Computed values

When the aqueous cleavage of the Si-N bond of Si(OH)3-NHSiH3 (a cluster model of silicon nitride) by F⁻ (1 further explicit water, etchant at 1 mol/L, associative path) is calculated with PBE0-D3(BJ)/SMD//B3LYP-D4 (remark: this method missed its lab check; with so few waters the separated reactants lie too high, so the etchant seems too reactive; ωB97M-V's Si-N barriers are far below those from measured etch rates), the Gibbs free energy barrier at 25 °C (largest rise from the reactants or any preceding minimum) is 52.1 kJ/mol and the log₁₀(k_TST/s⁻¹) per bond (25 °C, [etchant] = 1 M) is 3.7. We ran r²SCAN-D4//PBE0-D3(BJ) on the gas-phase reaction Sr(dmae)2 → Sr(dmae) + dmae (dmae: 2-dimethylaminoethoxo) (remark: not checked against measurements) and found that its bond dissociation enthalpy (BDE) at 298 K is 388.8 kJ/mol. When gaseous c-C2H4O (name: ethylene oxide) is calculated with r²SCAN-D4//ωB97X-D3(BJ), the AIE is 10.21 eV. When the initial uptake of WCl5 after the inhibitor acetylacetone (enol) (100 Pa; a layer with a one-molecule gap in each cell wherever it stays) on adsorbate-free W(110) against non-crystalline Si3N4 with 4.3 NH2 and 4.3 NH per square nanometre (precursor at 10 Pa) is calculated with transition-state theory on r²SCAN+rVV10 (no better than guessing on published processes) (remark: this method missed its lab check on sticking probabilities; first steps on ideal surfaces, not a film's selectivity; one patch of a glass that a learned potential made; the slab has a lower form; this approach missed its lab check on selectivity; uptake on W(110) may be too high), the decadic logarithm of the uptake rate ratio r(W(110))/r(Si3N4) at 250 °C is 0.0, the decadic logarithm of the uptake rate ratio r(W(110))/r(Si3N4) at 400 °C is 0.0 and the decadic logarithm of the uptake rate ratio r(W(110))/r(Si3N4) at 550 °C is 7.9.